First-principles data

detailed balance with unit sticking on rev-vdW-DF2 gives (CH<sub>3</sub>)<sub>3</sub>CNH<sub>2</sub>(ads) on Mo(321) (remark: this method missed its lab check on binding energies) a log₁₀ of the desorption rate coefficient in s⁻¹ at 200 °C of 1.6, a log₁₀ of the desorption rate coefficient in s⁻¹ at 300 °C of 4.3 and a log₁₀ of the desorption rate coefficient in s⁻¹ at 400 °C of 6.2. detailed balance with unit sticking on r²SCAN+rVV10//rev-vdW-DF2 predicts that CH<sub>3</sub>CCH(ads) on Ru(0001) (remark: the same calculation in rev-vdW-DF2 missed its lab check on binding energies) has a log₁₀ of the desorption rate coefficient in s⁻¹ at 200 °C of -18.5, a log₁₀ of the desorption rate coefficient in s⁻¹ at 300 °C of -12.3 and a log₁₀ of the desorption rate coefficient in s⁻¹ at 400 °C of -8.0.